| Compound | Case | Theory | Remark | Average reaction energy per adsorbate (uncoated surface and gas as reference, negative = favourable) [eV] |
|---|---|---|---|---|
| bare tetragonal SrTiO3(001), TiO2-ended | ordered monolayer of the amine C18H39N (R-NH2 → RNH2*, R = octadecyl), 4.95 molecules per nm², 3 per cell | r2SCAN+rVV10 on rev-vdW-DF2 geometries | not checked against measurements | -2.61 |